Relaxed structures from a DFT study of interstitial B at the Si core of the Frank partial of vacancy type in SiC (P63mc)

They can include metastable forms and reference structures, such as a clean host or a free molecule. Learned potentials proposed many of the starting structures, and made any amorphous part.

The defect in the dipole's cell (BC360Si360, charge -1), relaxed in r2SCAN:
721
Lattice="15.9459 -19.0004 0.0069 16.0182 19.0004 0.1043 0 0 12.3107" pbc="T T T"
Si 19.47 -8.439 0.046
C 14.191 -6.488 0.045
Si 24.798 -8.033 0.065
C 19.472 -6.555 0.062
Si 15.976 -5.931 0.059
Si 21.224 -5.877 0.07
C 16.021 -4.061 0.087
C 21.227 -4.022 0.084
C 10.705 -3.707 0.06
Si 17.784 -3.439 0.088
Si 22.96 -3.358 0.105
Si 12.544 -3.335 0.09
C 17.857 -1.567 0.109
Si 16.122 -0.934 0.126
Si 21.298 -0.927 0.124
C 16.114 0.931 0.143
C 21.234 0.908 0.118
Si 19.514 1.544 0.12
C 8.989 2.867 0.114
C 24.693 3.116 0.145
C 14.292 3.412 0.14
C 19.49 3.418 0.108
Si 10.734 3.749 0.143
Si 21.255 3.974 0.101
Si 16.033 4.057 0.123
C 10.691 5.608 0.108
Si 7.121 5.748 0.065
C 16.012 5.931 0.105
Si 12.46 6.379 0.108
Si 17.776 6.567 0.096
C 7.13 7.656 0.064
C 12.469 8.259 0.092
C 17.77 8.461 0.083
Si 10.662 8.689 0.085
Si 15.994 9.079 0.085
C 10.663 10.572 0.07
C 12.685 -1.51 0.164
C 23.06 -1.505 0.151
Si 10.977 -0.868 0.219
Si 14.383 1.552 0.176
C 11.04 0.92 0.276
Si 9.221 1.026 0.389
Si 24.271 1.371 0.546
Si 6.357 0.23 1.225
C 7.997 -3.319 1.408
Si 4.459 -2.307 1.427
C 4.498 -0.358 1.354
C 16.794 -16.752 1.487
C 18.624 -14.2 1.526
C 13.24 -14.038 1.52
Si 15.036 -13.489 1.525
Si 20.411 -13.518 1.55
C 15.046 -11.57 1.548
C 9.736 -11.095 1.53
Si 13.288 -10.823 1.543
C 7.945 -8.389 1.507
Si 11.513 -8.148 1.542
C 6.165 -5.677 1.482
Si 7.969 -5.226 1.466
C 2.632 -2.903 1.458
Si 0.801 0.323 1.45
C 6.353 2.286 1.481
Si 2.671 2.878 1.479
C 20.405 -11.588 1.574
Si 18.61 -10.998 1.564
C 18.597 -9.1 1.58
C 13.266 -8.93 1.556
C 23.926 -8.745 1.604
Si 16.828 -8.459 1.575
Si 22.117 -8.309 1.596
C 16.838 -6.57 1.595
C 22.114 -6.445 1.606
C 11.516 -6.265 1.556
Si 18.603 -5.941 1.604
Si 13.335 -5.832 1.586
Si 23.865 -5.725 1.616
C 18.631 -4.071 1.624
C 13.391 -3.982 1.625
C 23.841 -3.916 1.625
Si 15.175 -3.418 1.63
Si 20.379 -3.413 1.628
Si 9.815 -3.011 1.603
Si 25.48 -2.971 1.617
C 29.115 -2.931 1.598
Si 24.198 -1.115 1.637
C 30.919 -0.305 1.58
Si 27.21 0.523 1.604
C 27.378 2.514 1.613
Si 29.195 3.023 1.608
Si 8.04 3.31 1.628
C 8.033 5.221 1.615
C 23.933 5.672 1.636
C 13.373 5.844 1.649
C 18.644 5.928 1.636
Si 25.76 6.004 1.628
Si 9.78 6.101 1.64
Si 15.129 6.538 1.642
Si 20.423 6.497 1.63
C 9.8 7.985 1.626
Si 7.985 8.377 1.605
C 15.124 8.425 1.627
C 20.421 8.385 1.619
Si 23.996 8.718 1.62
Si 13.331 8.947 1.627
Si 18.66 9.072 1.62
C 13.318 10.849 1.612
C 18.643 10.973 1.608
Si 11.509 11.312 1.606
Si 22.203 11.411 1.606
Si 16.86 11.633 1.608
C 11.491 13.234 1.597
C 16.844 13.555 1.595
Si 13.219 14.098 1.598
Si 18.641 14.172 1.586
Si 14.98 16.758 1.582
C 15.267 -1.553 1.666
C 20.451 -1.557 1.653
Si 13.543 -0.914 1.7
Si 18.707 -0.937 1.655
C 25.31 0.407 1.671
C 13.562 0.928 1.728
C 18.676 0.927 1.663
Si 22.139 1.525 1.66
Si 16.948 1.562 1.678
C 11.678 3.324 1.692
C 16.893 3.439 1.663
C 22.08 3.384 1.652
Si 23.871 3.834 1.66
Si 13.41 3.992 1.677
Si 18.645 4.05 1.651
C 9.947 -1.178 1.788
Si 11.825 1.509 1.789
C 8.762 -0.069 2.039
C 7.283 -0.562 2.61
Si 7.18 -2.512 2.902
Si 3.572 0.305 2.929
C 14.057 -16.692 3.036
Si 15.882 -16.098 3.033
Si 8.847 -7.851 3.046
C 8.831 -5.95 3.022
Si 5.313 -4.95 3.014
C 5.347 -3.005 2.975
C 1.732 -0.325 2.975
C 3.594 2.237 3.008
Si 5.408 2.908 3.03
C 15.922 -14.172 3.059
Si 17.718 -13.557 3.069
Si 12.389 -13.296 3.063
C 17.721 -11.638 3.096
C 12.39 -11.38 3.079
Si 15.945 -10.97 3.091
Si 21.267 -10.886 3.122
Si 10.641 -10.568 3.07
C 15.935 -9.074 3.108
C 21.252 -9 3.13
C 10.601 -8.675 3.076
Si 14.177 -8.366 3.101
Si 19.472 -8.437 3.124
Si 24.802 -8.042 3.149
C 19.476 -6.551 3.14
C 14.191 -6.488 3.122
Si 15.976 -5.93 3.137
Si 21.232 -5.87 3.146
Si 10.658 -5.572 3.094
C 10.705 -3.707 3.138
C 26.491 -3.325 3.149
Si 28.168 -2.323 3.139
C 28.107 -0.272 3.127
Si 29.983 0.353 3.123
C 5.388 4.872 3.081
Si 7.121 5.748 3.142
C 7.13 7.655 3.142
C 10.667 10.568 3.148
C 21.304 10.845 3.147
C 15.975 10.982 3.15
Si 14.176 11.557 3.149
Si 19.539 11.584 3.144
C 14.148 13.497 3.138
C 19.529 13.505 3.128
Si 15.931 14.189 3.133
C 15.91 16.116 3.119
Si 17.733 16.75 3.101
C 24.804 -6.176 3.151
Si 26.519 -5.253 3.151
C 16.021 -4.061 3.165
C 21.243 -4.009 3.159
Si 17.784 -3.439 3.166
Si 12.544 -3.335 3.167
Si 22.983 -3.324 3.159
C 17.853 -1.567 3.19
C 12.684 -1.51 3.241
C 23.137 -1.438 3.164
Si 16.121 -0.934 3.206
Si 21.342 -0.91 3.174
C 16.116 0.931 3.224
C 21.261 0.914 3.197
Si 24.479 1.25 3.226
Si 19.536 1.544 3.2
C 8.989 2.867 3.192
C 24.72 3.102 3.157
Si 26.552 3.323 3.154
C 14.292 3.412 3.219
C 19.489 3.419 3.192
Si 10.734 3.749 3.221
Si 21.25 3.983 3.194
Si 16.033 4.056 3.202
C 26.613 5.254 3.162
C 10.691 5.608 3.186
C 16.012 5.931 3.183
C 21.278 5.851 3.176
Si 23.075 6.339 3.17
Si 12.461 6.378 3.186
Si 17.776 6.568 3.175
C 23.077 8.213 3.162
C 12.471 8.257 3.17
C 17.771 8.462 3.162
Si 10.664 8.686 3.163
Si 21.322 8.953 3.158
Si 15.995 9.079 3.163
Si 10.976 -0.868 3.297
Si 14.385 1.552 3.255
C 11.039 0.921 3.354
Si 9.22 1.026 3.467
Si 6.357 0.23 4.303
C 4.498 -0.358 4.433
Si 7.969 -5.226 4.544
C 7.997 -3.319 4.486
C 2.632 -2.903 4.537
Si 4.459 -2.307 4.505
Si 0.802 0.323 4.527
C 16.795 -16.753 4.565
C 18.624 -14.2 4.604
C 13.246 -14.033 4.597
Si 15.039 -13.487 4.603
Si 20.411 -13.518 4.628
C 15.048 -11.568 4.626
C 9.736 -11.093 4.606
Si 18.61 -10.997 4.641
Si 13.291 -10.821 4.621
C 13.266 -8.928 4.634
C 7.947 -8.385 4.587
Si 11.513 -8.147 4.62
C 11.516 -6.264 4.634
C 6.164 -5.676 4.56
C 25.363 0.435 4.633
C 6.353 2.286 4.559
Si 2.671 2.878 4.557
C 20.405 -11.589 4.653
C 18.597 -9.098 4.657
C 23.926 -8.749 4.684
Si 16.828 -8.458 4.653
Si 22.119 -8.307 4.673
C 16.839 -6.569 4.673
C 22.116 -6.442 4.683
Si 18.605 -5.938 4.68
Si 13.335 -5.832 4.663
Si 23.866 -5.712 4.687
C 18.637 -4.067 4.699
C 13.391 -3.983 4.702
C 23.843 -3.897 4.691
Si 15.174 -3.418 4.708
Si 20.389 -3.405 4.698
Si 9.815 -3.011 4.681
Si 25.485 -2.956 4.69
C 29.118 -2.934 4.676
C 15.264 -1.554 4.743
C 20.477 -1.549 4.71
Si 24.223 -1.069 4.684
Si 18.724 -0.937 4.723
C 30.921 -0.306 4.655
Si 27.233 0.525 4.666
C 18.689 0.925 4.74
Si 22.268 1.47 4.726
C 27.391 2.527 4.683
Si 29.201 3.028 4.684
Si 8.04 3.31 4.706
C 22.114 3.343 4.714
C 16.894 3.439 4.742
Si 23.894 3.803 4.695
Si 18.645 4.049 4.73
C 8.033 5.221 4.693
C 23.941 5.656 4.697
C 13.373 5.844 4.728
C 18.642 5.929 4.716
Si 25.763 6.005 4.703
Si 9.78 6.101 4.718
Si 15.129 6.538 4.72
Si 20.419 6.502 4.711
C 9.801 7.985 4.704
Si 7.985 8.375 4.684
C 15.125 8.425 4.705
C 20.418 8.389 4.699
Si 23.997 8.724 4.699
Si 13.332 8.946 4.705
Si 18.658 9.074 4.699
C 13.32 10.846 4.691
C 18.642 10.975 4.686
Si 11.512 11.307 4.687
Si 22.203 11.413 4.684
Si 16.86 11.633 4.686
C 11.496 13.223 4.682
C 16.843 13.555 4.673
Si 13.22 14.095 4.678
Si 18.64 14.172 4.664
Si 14.981 16.757 4.659
Si 13.541 -0.914 4.777
C 13.561 0.928 4.805
Si 16.958 1.561 4.756
C 11.678 3.324 4.77
Si 13.41 3.992 4.755
C 9.946 -1.178 4.866
Si 11.825 1.509 4.867
C 8.762 -0.069 5.117
C 7.283 -0.562 5.687
Si 7.18 -2.512 5.98
Si 3.571 0.305 6.007
C 14.06 -16.691 6.113
Si 15.883 -16.098 6.111
C 15.923 -14.171 6.137
Si 17.718 -13.556 6.147
Si 12.392 -13.294 6.14
Si 10.641 -10.569 6.148
Si 8.848 -7.851 6.126
C 8.831 -5.95 6.101
Si 5.313 -4.95 6.092
C 5.347 -3.004 6.053
C 1.73 -0.325 6.054
Si 24.494 1.258 6.064
C 3.593 2.237 6.087
Si 5.408 2.908 6.108
C 17.721 -11.637 6.174
C 12.392 -11.379 6.156
Si 15.945 -10.97 6.169
Si 21.267 -10.885 6.2
C 15.935 -9.074 6.186
C 21.252 -8.999 6.207
C 10.602 -8.676 6.154
Si 14.177 -8.366 6.18
Si 19.472 -8.436 6.201
Si 24.8 -8.038 6.224
C 19.476 -6.55 6.217
C 14.191 -6.488 6.2
C 24.802 -6.17 6.225
Si 15.977 -5.93 6.214
Si 21.232 -5.868 6.221
Si 10.658 -5.572 6.173
Si 26.519 -5.248 6.227
C 16.021 -4.061 6.241
C 21.244 -4.007 6.232
C 10.705 -3.707 6.216
Si 17.784 -3.439 6.24
Si 12.544 -3.335 6.245
Si 22.984 -3.318 6.225
C 26.49 -3.318 6.229
Si 28.172 -2.32 6.215
C 23.14 -1.435 6.219
Si 21.345 -0.909 6.245
C 28.129 -0.272 6.194
Si 29.989 0.353 6.198
C 24.731 3.106 6.211
Si 26.558 3.326 6.223
Si 21.266 3.963 6.249
C 5.388 4.872 6.159
C 26.618 5.257 6.238
Si 7.121 5.748 6.22
C 21.283 5.838 6.245
Si 23.08 6.328 6.235
C 7.13 7.655 6.221
C 23.078 8.205 6.236
C 12.471 8.258 6.247
C 17.77 8.462 6.24
Si 10.663 8.688 6.241
Si 21.324 8.951 6.236
Si 15.994 9.079 6.241
C 10.666 10.57 6.228
C 21.305 10.844 6.225
C 15.975 10.982 6.228
Si 14.176 11.558 6.228
Si 19.54 11.584 6.222
C 14.148 13.498 6.219
C 19.529 13.505 6.206
Si 15.931 14.189 6.212
C 15.909 16.117 6.199
Si 17.732 16.751 6.18
C 17.854 -1.568 6.257
C 12.684 -1.51 6.32
Si 16.121 -0.935 6.278
C 16.117 0.93 6.298
C 21.281 0.911 6.271
Si 19.551 1.539 6.275
Si 14.386 1.552 6.331
C 8.989 2.867 6.27
C 14.292 3.412 6.297
C 19.498 3.415 6.265
Si 10.734 3.749 6.298
Si 16.034 4.056 6.28
C 10.691 5.608 6.264
C 16.011 5.931 6.261
Si 12.46 6.379 6.264
Si 17.775 6.567 6.253
Si 10.976 -0.868 6.375
C 11.039 0.92 6.432
Si 9.22 1.026 6.544
Si 6.356 0.23 7.381
C 4.497 -0.358 7.511
C 25.347 0.414 7.509
C 16.793 -16.752 7.644
C 6.165 -5.677 7.637
Si 7.969 -5.226 7.622
C 7.997 -3.319 7.564
C 2.632 -2.903 7.614
Si 4.459 -2.307 7.582
Si 0.8 0.324 7.606
C 6.353 2.286 7.636
Si 2.67 2.878 7.635
C 18.624 -14.2 7.682
C 13.243 -14.036 7.675
Si 15.037 -13.488 7.681
Si 20.411 -13.518 7.706
C 15.047 -11.569 7.704
C 20.405 -11.588 7.731
C 9.736 -11.098 7.683
Si 18.61 -10.997 7.719
Si 13.289 -10.822 7.699
C 18.597 -9.098 7.734
C 13.266 -8.929 7.713
Si 16.828 -8.458 7.73
C 7.946 -8.39 7.665
Si 22.118 -8.306 7.75
Si 11.513 -8.148 7.699
C 11.516 -6.265 7.712
Si 13.335 -5.832 7.741
Si 24.211 -1.08 7.73
C 30.917 -0.304 7.736
Si 27.223 0.52 7.704
Si 23.893 3.802 7.746
Si 18.641 14.172 7.742
Si 14.979 16.759 7.739
C 23.926 -8.743 7.762
C 16.838 -6.57 7.75
C 22.114 -6.441 7.76
Si 18.603 -5.94 7.757
Si 23.863 -5.711 7.76
C 18.633 -4.07 7.775
C 13.392 -3.983 7.78
C 23.838 -3.899 7.762
Si 15.175 -3.418 7.784
Si 20.381 -3.411 7.769
Si 9.815 -3.011 7.758
Si 25.477 -2.954 7.765
C 29.114 -2.929 7.758
C 15.267 -1.554 7.82
C 20.454 -1.556 7.771
Si 18.711 -0.938 7.792
C 18.685 0.925 7.813
Si 22.216 1.484 7.823
Si 16.955 1.561 7.83
C 27.385 2.518 7.757
Si 29.198 3.025 7.76
Si 8.039 3.31 7.784
C 11.678 3.324 7.848
C 22.11 3.346 7.789
C 16.896 3.439 7.818
Si 13.41 3.992 7.833
Si 18.65 4.048 7.802
C 8.033 5.221 7.771
C 23.941 5.651 7.765
C 13.372 5.844 7.806
C 18.645 5.927 7.792
Si 25.763 6.001 7.776
Si 9.78 6.102 7.796
Si 15.128 6.538 7.798
Si 20.425 6.492 7.784
C 9.8 7.986 7.782
Si 7.985 8.378 7.762
C 15.123 8.426 7.783
C 20.422 8.381 7.776
Si 23.997 8.716 7.776
Si 13.33 8.948 7.783
Si 18.66 9.071 7.776
C 13.318 10.85 7.769
C 18.644 10.973 7.764
Si 11.509 11.314 7.768
Si 22.204 11.411 7.762
Si 16.861 11.633 7.764
C 11.491 13.237 7.766
C 16.844 13.555 7.751
Si 13.219 14.1 7.757
C 9.946 -1.178 7.944
Si 13.543 -0.914 7.854
C 13.561 0.928 7.881
Si 11.825 1.509 7.944
C 8.762 -0.069 8.194
C 7.283 -0.562 8.765
Si 24.513 1.255 8.888
C 5.347 -3.005 9.131
Si 7.18 -2.512 9.058
C 1.729 -0.325 9.132
Si 3.571 0.305 9.085
C 14.051 -16.69 9.193
Si 15.879 -16.098 9.19
C 15.921 -14.172 9.216
Si 17.717 -13.557 9.225
Si 12.386 -13.3 9.217
C 12.388 -11.384 9.234
Si 15.945 -10.97 9.247
Si 10.638 -10.574 9.226
C 10.601 -8.68 9.232
Si 8.847 -7.853 9.202
C 8.831 -5.952 9.179
Si 5.314 -4.95 9.169
C 3.593 2.237 9.164
Si 5.408 2.908 9.185
C 5.388 4.872 9.237
C 17.721 -11.638 9.251
Si 21.267 -10.883 9.278
C 15.935 -9.074 9.263
C 21.252 -8.995 9.285
Si 14.177 -8.367 9.257
Si 19.471 -8.437 9.279
Si 24.798 -8.031 9.304
C 19.474 -6.552 9.295
C 14.191 -6.488 9.278
C 24.797 -6.157 9.306
Si 15.976 -5.931 9.291
Si 21.227 -5.871 9.298
Si 10.659 -5.572 9.25
Si 26.511 -5.237 9.312
C 16.022 -4.061 9.319
C 21.233 -4.012 9.309
C 10.705 -3.707 9.294
Si 17.785 -3.44 9.318
Si 12.544 -3.335 9.323
Si 22.964 -3.329 9.285
C 26.471 -3.285 9.317
Si 28.166 -2.305 9.294
C 17.858 -1.568 9.337
C 23.071 -1.462 9.257
Si 21.3 -0.929 9.305
C 28.092 -0.264 9.275
Si 29.974 0.356 9.275
C 21.256 0.902 9.342
Si 19.529 1.543 9.349
C 8.989 2.867 9.348
C 24.713 3.081 9.265
Si 26.551 3.313 9.298
C 19.498 3.415 9.343
Si 21.268 3.961 9.329
C 26.609 5.244 9.314
C 10.69 5.609 9.342
Si 7.121 5.749 9.298
C 21.285 5.831 9.326
C 16.012 5.931 9.338
Si 23.086 6.307 9.316
Si 12.46 6.38 9.341
Si 17.775 6.567 9.329
C 7.13 7.656 9.298
C 23.081 8.191 9.315
C 12.469 8.259 9.325
C 17.77 8.461 9.317
Si 10.661 8.69 9.319
Si 21.327 8.946 9.312
Si 15.994 9.079 9.318
C 10.663 10.573 9.305
C 21.306 10.84 9.302
C 15.975 10.983 9.306
Si 14.176 11.559 9.305
Si 19.541 11.582 9.3
C 14.149 13.499 9.296
C 19.53 13.504 9.283
Si 15.931 14.19 9.289
C 15.909 16.117 9.276
Si 17.732 16.751 9.258
C 12.685 -1.51 9.397
Si 16.123 -0.935 9.357
C 16.114 0.93 9.373
Si 14.384 1.551 9.407
C 14.292 3.412 9.373
Si 10.734 3.749 9.376
Si 16.033 4.057 9.355
Si 10.976 -0.868 9.452
C 11.039 0.92 9.509
Si 9.221 1.026 9.622
Si 6.357 0.23 10.458
C 7.997 -3.319 10.641
C 4.498 -0.358 10.588
B 25.247 0.56 10.565
C 16.792 -16.752 10.721
C 7.946 -8.392 10.741
C 6.165 -5.678 10.715
Si 7.969 -5.227 10.699
C 2.632 -2.903 10.692
Si 4.459 -2.307 10.66
Si 0.797 0.324 10.683
C 6.353 2.286 10.714
Si 2.67 2.878 10.713
C 18.624 -14.2 10.76
C 13.242 -14.033 10.753
Si 15.037 -13.487 10.759
Si 20.41 -13.518 10.783
C 15.046 -11.569 10.781
C 20.404 -11.588 10.808
C 9.731 -11.108 10.762
Si 18.609 -10.998 10.796
Si 13.287 -10.824 10.776
C 18.597 -9.1 10.812
C 13.266 -8.931 10.79
C 23.925 -8.743 10.837
Si 16.827 -8.459 10.808
Si 22.12 -8.3 10.828
Si 11.513 -8.148 10.775
C 16.838 -6.57 10.828
C 22.119 -6.428 10.838
C 11.517 -6.265 10.789
Si 18.602 -5.941 10.836
Si 13.335 -5.832 10.819
Si 23.868 -5.686 10.84
C 23.838 -3.846 10.847
Si 9.815 -3.011 10.836
Si 25.475 -2.886 10.848
C 29.113 -2.925 10.833
C 30.908 -0.304 10.813
Si 27.224 0.544 10.834
C 27.374 2.544 10.847
Si 29.194 3.032 10.842
C 8.033 5.221 10.848
Si 7.984 8.378 10.839
C 13.318 10.849 10.846
C 18.644 10.973 10.841
Si 11.509 11.313 10.842
Si 22.204 11.41 10.839
Si 16.861 11.633 10.841
C 11.493 13.233 10.836
C 16.844 13.555 10.829
Si 13.219 14.101 10.833
Si 18.641 14.172 10.819
Si 14.977 16.759 10.815
C 18.633 -4.069 10.855
C 13.392 -3.983 10.857
Si 15.176 -3.418 10.863
Si 20.383 -3.413 10.855
C 15.268 -1.554 10.898
C 20.465 -1.554 10.869
Si 23.913 -1.09 10.862
Si 13.544 -0.914 10.932
Si 18.711 -0.94 10.878
C 18.675 0.924 10.89
Si 22.114 1.449 10.888
Si 16.947 1.561 10.907
Si 8.04 3.31 10.861
C 11.678 3.324 10.925
C 22.106 3.306 10.875
C 16.894 3.439 10.894
Si 23.897 3.732 10.851
Si 13.41 3.993 10.91
Si 18.645 4.05 10.88
C 23.939 5.604 10.852
C 13.373 5.845 10.883
C 18.644 5.928 10.868
Si 25.756 5.986 10.856
Si 9.78 6.102 10.873
Si 15.128 6.538 10.875
Si 20.422 6.496 10.859
C 9.799 7.987 10.859
C 15.124 8.426 10.86
C 20.42 8.383 10.851
Si 23.997 8.715 10.852
Si 13.33 8.948 10.86
Si 18.659 9.072 10.852
C 9.947 -1.178 11.021
C 13.561 0.928 10.959
Si 11.825 1.509 11.021
C 23.867 0.783 11.19
C 8.762 -0.069 11.272
C 7.283 -0.562 11.842
Si 7.18 -2.512 12.135
Si 5.314 -4.95 12.246
C 5.347 -3.005 12.208
C 1.729 -0.325 12.208
Si 3.571 0.305 12.162
C 3.593 2.237 12.241
C 14.052 -16.69 12.27
Si 15.88 -16.098 12.267
C 15.921 -14.172 12.293
Si 17.717 -13.557 12.302
Si 12.383 -13.301 12.295
C 17.721 -11.638 12.329
C 12.386 -11.385 12.312
Si 15.944 -10.97 12.324
Si 10.638 -10.574 12.302
C 15.935 -9.075 12.341
C 10.6 -8.679 12.307
Si 14.177 -8.367 12.334
Si 8.847 -7.853 12.279
C 8.831 -5.952 12.255
Si 10.658 -5.572 12.327
Si 5.408 2.908 12.262
C 5.388 4.872 12.314
Si 17.732 16.751 12.334
Si 21.267 -10.884 12.354
C 21.252 -8.996 12.36
C 24.797 -6.16 12.376
Si 26.512 -5.24 12.375
C 26.474 -3.288 12.373
Si 28.169 -2.308 12.373
C 28.103 -0.267 12.374
Si 29.98 0.355 12.362
Si 26.538 3.314 12.402
C 26.605 5.243 12.397
C 21.281 5.84 12.396
Si 23.082 6.313 12.39
C 23.081 8.195 12.389
Si 21.326 8.947 12.388
C 21.306 10.841 12.379
C 15.975 10.982 12.383
Si 14.176 11.558 12.382
Si 19.541 11.582 12.377
C 14.149 13.499 12.372
C 19.53 13.504 12.361
Si 15.931 14.189 12.366
C 15.909 16.117 12.352
